Calculated properties

hydroxylated (101) face of α-cristobalite SiO2 with 4.9 OH nm⁻² present as single silanols, band of the O-H stretch of OH bonded to B and Hf (mixed with the O-H stretch of weakly hydrogen-bonded OH bonded to Si; one mode per cell) at the reacting site after the step B-O-H* + HfCl4 → B-O-HfCl3* + HCl (earlier: BCl3 binds at O-H and loses Cl as HCl, then H2O replaces the grafted group's Cl with OH, releasing HCl (twice)), 1.6 nm² cell / GGA-PBEsol (remark: such values missed their lab check in r2SCAN+rVV10; the product may have lower forms) / harmonic vibrational frequency: 3663 cm^-1
a-InGaZnO (In:Ga:Zn = 1:4:1), O atom (bonded to 3 Ga at 1.83 to 1.97 Å), defect-free, quenched sample 6 / LAK on r2SCAN geometries (remark: such values missed their lab check; a learned potential made the glass) / ¹⁷O quadrupolar coupling constant C_Q: 5.49 MHz